Formula; Symmetry; Theory; Result
UI3Cl; C2/m; r²SCAN+rVV10; "effective mass of electrons at an angle of 24° to [10−1] 1.6 m₀; electron effective mass along the b axis 2.5 m₀; effective mass of electrons at an angle of 6° to [101] 16 m₀"
Gd2W2O9; Pbcn; r2SCAN; "me*[001] 1.4 m₀; electron effective mass along the b axis 3.8 m₀; electron effective mass me* along the a direction 44 m₀"
Ag3Sc3HfTe8; R-3m; r²SCAN+rVV10; "me* in the ab plane 0.75 m₀; me*[001] 0.51 m₀"
Cs3Mg2Br5Cl2; I4/mmm; r²SCAN+rVV10; "me* in the ab plane 0.35 m₀; me*[001] 1.4 m₀"
ThTe3; Cmcm; r²SCAN+rVV10; "electron effective mass me* along the a direction 0.11 m₀; electron effective mass along the b axis 5.3 m₀; me*[001] 6.0 m₀"
Li3Ca3Bi2Sb; P-62m; r²SCAN+rVV10; "me* in the ab plane 0.96 m₀; me*[001] 0.11 m₀"
MgZnSn2As4; I-4; r²SCAN+rVV10; "me* in the ab plane 0.064 m₀; me*[001] 0.064 m₀"
C3H3CsN2O3S; P2_1/c; r²SCAN+rVV10; "electron effective mass along the b axis 2.3 m₀; me*[001] 2.4 m₀"